WC gives Ba1 Ca1 Mg1 (I4mm) (remark: doubtful: it relaxed to a cell whose proportions differ from the given one's by over 8%) a formation energy of -0.05 eV per atom.
hybrid DFT (HSE06) predicts that C1 Ga2 N1 Ti4 (P$\bar{3}$m1) (remark: doubtful: it includes the strain energy of another functional's geometry) has a formation energy of -1.10 eV per atom.
hybrid DFT (HSE06) predicts that F6 Ga1 K1 Sn1 (P312) (remark: doubtful: it includes the strain energy of another functional's geometry) has a formation energy of -2.59 eV per atom.
DFT-PBEsol gives ordered TiTa$_{0.5}$Nb$_{0.5}$Ru$_{2}$ (P4/mmm) a formation energy of -0.50 eV per atom.
RPA@r2SCAN gives LaNiAs (I41md) a formation energy of -1.10 eV per atom.
hybrid DFT (HSE06) predicts that Al1 In1 Pd1 Ru1 (F$\bar{4}$3m) has a formation energy of -0.60 eV per atom.
MS-B86bl predicts that Ge3Sn3S2Se4 (P-3m1) (remark: doubtful: it includes the strain energy of another functional's geometry) has a formation energy of -0.19 eV per atom.
DFT-PBEsol gives C3 Mo1 N3 Nb5 (P3m1) a formation energy of -0.85 eV per atom.
DFT (LDA) gives Ga2AlSbAs2 (Cm) a formation energy of -0.28 eV per atom.
SCAN gives Ba1 Na2 Se4 Si1 (I$\bar{4}$2m) a formation energy of -1.35 eV per atom.
MACE-MPA-0 (machine-learned potential) gives C1 Hf3 N3 Ti1 (Amm2) a formation energy of -1.64 eV per atom.
PET-MAD-S 1.6 (machine-learned potential) predicts that Sc2TiRu3Si3 (Amm2) has a formation energy of -0.96 eV per atom.
rMS-RPBEl predicts that Au1 Pt2 Zn1 (Pmm2) has a formation energy of -0.20 eV per atom.
WC predicts that N2 O1 Sr3 Zn1 (P4/mmm) has a formation energy of -1.25 eV per atom.
DFT-PBEsol predicts that Ni1 Pt1 Te10 (C2/m) has a formation energy of -0.14 eV per atom.
DFT (r2SCAN) gives Si3Ni2 (I4/mmm) a formation energy of -0.09 eV per atom.
hybrid DFT (HSE06) predicts that Ag2 Al3 (P$\bar{3}$m1) has a formation energy of 0.05 eV per atom.
PBEsol+D3(BJ) predicts that Bi1 Li2 Sb1 Se4 (P2/m) (remark: doubtful: it includes the strain energy of another functional's geometry) has a formation energy of -0.68 eV per atom.
DFT (LDA) predicts that Al1 As2 B2 Sb1 (Imm2) has a formation energy of 0.13 eV per atom.
BLYP gives Bi2 Na1 O6 Y1 (R3) a formation energy of -1.85 eV per atom.
DFT (r2SCAN) gives F6 Na1 Rb1 Zr1 (P312) a formation energy of -3.63 eV per atom.
DFT (LDA) gives ordered GeS$_{1.5}$Se$_{0.5}$ (Pm) a formation energy of -0.29 eV per atom.
PET-MAD-S 1.6 (machine-learned potential) predicts that Ag1 Ca2 F8 La1 (I4/mmm) has a formation energy of -3.80 eV per atom.
hybrid DFT (HSE06) gives ordered K$_{0.5}$Li$_{0.5}$CuBr$_{2}$ (I222) a formation energy of -1.17 eV per atom.